Computed values

We ran DFT-r2SCAN on Co1 Ir1 Rh1 V1 (P2/m, No. 10) and found that its elastic Debye temperature is 526.9 K.
When Cu2 Ge1 Hg1 S2 Te2 (Fmm2, No. 42) is calculated with DFT-PBEsol, the elastic Debye temperature is 216.2 K.